{"formula": "monoclinic Ra₄AsBr₄", "sg": "C2/m", "xc": "r²SCAN+rVV10", "mean Bader basin volume V_Bader of Ra [Å^3]": 35.5, "mean Bader basin volume V_Bader of As [Å^3]": 49.2, "mean Bader basin volume V_Bader of Br [Å^3]": 45.3}